With PET-OMat-S (machine-learned potential), we obtain for Hf₂VN₃ in C2/m a relative energy vs. P2/m ordering of -0.636 meV atom⁻¹.